DFT results

| formula | system | theory | remark | result |
|---|---|---|---|---|
| amorphous Si3N4 with 4.3 NH2 and 4.3 NH per nm² | reaction N-H* + Ru(EtCp)2 → N-Ru(EtCp)* + EtCpH (Ru(EtCp)2 = bis(ethylcyclopentadienyl)ruthenium) at a full inhibitor layer of 1,2,4-triazole (bound by triazole + NH2* → C2H2N3* + NH3; 3.4 per nm²), less one molecule per cell,, 1.16 nm² cell, gas at 10 Pa | transition-state theory on optB88-vdW//r2SCAN+rVV10 | not checked against measurements; its edge-sharing tetrahedra may be unusually reactive; one patch of a glass that a learned potential made; the slab has a lower form; with estimated vibrations | activation energy for reaction out of the adsorbed state from the Arrhenius equation at 250 °C 2.96 eV; log10 of the surface reaction rate constant relative to the adsorbed state, k in s⁻¹, T = 250 °C -15.6; log10 of the reverse rate constant in s⁻¹ at 250 °C 5.3; EA (Arrhenius) for volatile product desorption at 250 °C 0.75 eV; log10 k_des (k_des in s⁻¹) for the gaseous product at 250 °C 11.2; log10 of the reactive sticking coefficient at 250 °C -21.8 |
| amorphous SiO₂ with 4.1×10¹⁴ OH/cm² | reaction O-H* + Ru(EtCp)2 → O-Ru(EtCp)* + EtCpH (Ru(EtCp)2 = bis(ethylcyclopentadienyl)ruthenium) at a full inhibitor layer of pivalic acid (bound by tBuCOOH + OH* → C5H9O2* + H2O; 2.8 per nm²), 10 Pa gas pressure, 1.45 nm² cell | transition-state theory on optB88-vdW//r2SCAN+rVV10 | not checked against measurements; one patch of a glass that a learned potential made; the slab has a lower form; with estimated vibrations | activation energy for reaction out of the adsorbed state from the Arrhenius equation at 250 °C 3.13 eV; log10 of the surface reaction rate constant relative to the adsorbed state, k in s⁻¹, T = 250 °C -19.1; log10 of the reverse rate constant in s⁻¹ at 250 °C 5.9; log10 of the reactive sticking coefficient at 250 °C -29.3 |
| amorphous Al2O3 with 7.2 OH per nm² | reaction O-H* + MoO2Cl2 → O-MoO2Cl* + HCl at a full inhibitor layer of butanoic acid (bound by nPrCOOH + OH* → C4H7O2* + H2O; 4.5 per nm²), 1.11 nm² cell, gas at 10 Pa | transition-state theory on optB88-vdW//r2SCAN+rVV10 | not checked against measurements; from a constrained structure, not a true saddle; one patch of a glass that a learned potential made; the constraint may raise the top; the slab has a lower form; the true top may be higher; with estimated vibrations | activation energy for reaction out of the adsorbed state from the Arrhenius equation at 400 °C 2.49 eV; log10 of the surface reaction rate constant relative to the adsorbed state, k in s⁻¹, T = 400 °C -6.2; log10 of the reactive sticking coefficient at 400 °C -19.3 |
| bare Ru(0001) slab | reaction Hf(OtBu)4 → C16H35HfO4* + H* (by C-H scission; Hf(OtBu)4 = tetrakis(tert-butoxo)hafnium) at a full inhibitor layer of bis(dimethylamino)dimethylsilane (bound by SiMe2(NMe2)2 → SiC6H17N2* + ½ H2; 1.9 per nm²), less one molecule per cell,, 10 Pa gas pressure, 1.57 nm² cell | transition-state theory on rev-vdW-DF2//r2SCAN+rVV10 | not checked against measurements; with estimated vibrations | activation energy for reaction out of the adsorbed state from the Arrhenius equation at 250 °C 0.56 eV; log10 of the surface reaction rate constant relative to the adsorbed state, k in s⁻¹, T = 250 °C 6.0; log10 of the reverse rate constant in s⁻¹ at 250 °C 6.3; log10 of the reactive sticking coefficient at 250 °C -4.4 |
| aminated m-HfO₂(001) with 3.8 bridging NH₂/nm² and 3.8 bridging OH/nm² | reaction N-H* + SiMe3(NMe2) → N-SiMe3* + HNMe2 (SiMe3(NMe2) = (dimethylamino)trimethylsilane), 10 Pa gas pressure, 1.06 nm² cell | transition-state theory on r2SCAN+rVV10 | this method missed its lab check on sticking probabilities; a lower path may exist; the slab has a lower form | activation energy for reaction out of the adsorbed state from the Arrhenius equation at 250 °C 1.55 eV; log10 of the pre-exponential factor for the reaction from the adsorbed state in s⁻¹ at 250 °C 10.9; log10 of the surface reaction rate constant relative to the adsorbed state, k in s⁻¹, T = 250 °C -4.1; log10 of the reverse rate constant in s⁻¹ at 250 °C -4.2; log10 of the reactive sticking coefficient at 250 °C -15.6 |